Simulation summary

gaseous Fe(acac)⁻, quintet, anion of: (acetylacetonato)iron
functional: r²SCAN-D4//ωB97X-D3(BJ)
E_elec(S=3) − E_elec(S=2): 0.24 eV

bare Ru(0001) slab, bis(ethylcyclopentadienyl)ruthenium adsorbed on a full inhibitor layer of 1,2-ethanedithiol (bound by ethanedithiol → C2H5S2* + ½ H2; 3.2 per nm²), cell footprint 1.57 nm²
functional: transition-state theory on rev-vdW-DF2//r²SCAN+rVV10
remark: not checked against measurements; with estimated vibrations
activation energy for molecular desorption from the Arrhenius equation at 250 °C: 0.55 eV
common logarithm of k_des in s⁻¹ for the molecularly adsorbed species leaving intact at 150 °C: 11.7
common logarithm of k_des in s⁻¹ for the molecularly adsorbed species leaving intact at 250 °C: 12.9

Ni monomer on W(110)
functional: r²SCAN+rVV10
remark: this method missed its lab check on metal adatoms
atomic adsorption energy with respect to the isolated atom (negative means binding): -4.768 eV

otherwise H-covered 4H-SiC(0001) with bilayer steps, reaction Br* + H* → HBr(g) (recombinative desorption) at two neighbouring atoms of a step's edge (C-Br and C-H), 2.62 nm² cell
functional: r²SCAN+rVV10
zero-point energy correction to the reaction energy to the separated products: -0.18 eV